tetragonal Cu<sub>2</sub>Al<sub>3</sub> (space group I4/mmm) by GGA-PBEsol → volume per atom 13.7 Å3/atom
trigonal W<sub>2</sub>VS<sub>4</sub>Te<sub>2</sub> (space group P3m1) by rev-vdW-DF2 → net magnetization 0.10 μB/atom
cubic CuNb (space group Pm-3m) by r²SCAN → density of electronic states g(E) within roughly 0.2 eV on either side of the Fermi level 0.552 states/eV per atom, Fermi-surface average of v<sub>F</sub> 4.104 10⁵ m/s
monoclinic Ni<sub>3</sub>Ir<sub>2</sub>PtCu<sub>9</sub> (space group Cm) by HSE → density of electronic states g(E) within roughly 0.4 eV on either side of the Fermi level 0.265 states/eV per atom, spin polarization around the Fermi energy -8.27 %, max. atomic spin moment m<sub>s</sub> 1.127 μB